Calculated properties

When the reaction [CHO2]* + MoO2Cl2 → Cl* + [CHO2]MoO2Cl at a full inhibitor layer of HCOOH (bound by HCOOH + OH* → CHO2* + H2O; 4.1 per nm²) on amorphous SiO2 with 4.1 OH per nm² (1.45 nm² cell, gas at 10 Pa) is calculated with transition-state theory on r²SCAN+rVV10 (remark: not checked against measurements; an unconfirmed saddle; one patch of a glass that a learned potential made; the slab has a lower form; with estimated vibrations), the kB T² d ln k/dT for the reaction from the adsorbed state at 400 °C is 1.83 eV, the log10(A / s⁻¹) for the reaction from the adsorbed state at 400 °C is 12.4, the log10(k/s⁻¹) from the adsorbed state at 400 °C is -1.3, the log10(k_rev/s⁻¹) at 400 °C is 4.5 and the base-10 logarithm of the reactive sticking coefficient, 400 °C is -11.7.